DFT results

- Na4NiO4 (P-1, #2): r2SCAN+U formation enthalpy -1.32 eV atom⁻¹
- B1 BaTe: HSE06 hybrid DFT formation enthalpy -2.05 eV atom⁻¹; vs measured: formation enthalpy -269.6 kJ/mol
- NbMoSe4 (Cm, #8): optB86b-vdW formation enthalpy -0.77 eV atom⁻¹
- V3W5 (R-3m, #166): r2SCAN meta-GGA formation enthalpy -0.10 eV atom⁻¹
- TiV2O6 (P42/mnm, #136): r2SCAN+U formation enthalpy -2.73 eV atom⁻¹
- ZrVW (Imma, #74): r2SCAN meta-GGA formation enthalpy -0.07 eV atom⁻¹
- Ba3SiO5 (I4/mcm, #140): r2SCAN meta-GGA formation enthalpy -3.16 eV atom⁻¹
- Hf2S (P63/mmc, #194): r2SCAN meta-GGA formation enthalpy -1.17 eV atom⁻¹
- La4Cu2O (C2/m, #12): r2SCAN+rVV10 formation enthalpy -0.94 eV atom⁻¹
- HfSe3 (P21/m, #11): optB86b-vdW formation enthalpy -1.03 eV atom⁻¹
- InAsTe3 (P21/m): r2SCAN+rVV10 formation enthalpy -0.19 eV atom⁻¹
- Ca4PBr5 (C2/m): r2SCAN meta-GGA formation enthalpy -2.13 eV atom⁻¹
- Nb3C2 (R-3m, #166): rev-vdW-DF2 formation enthalpy -0.61 eV atom⁻¹
- ScTaC (P-3m1, #164): DFT (PBEsol) formation enthalpy -0.58 eV atom⁻¹
- testibiopalladite (PdSbTe): r2SCAN+rVV10 formation enthalpy -0.38 eV atom⁻¹
- BeCdSn2As4 (I-4, #82): r2SCAN+rVV10 formation enthalpy -0.20 eV atom⁻¹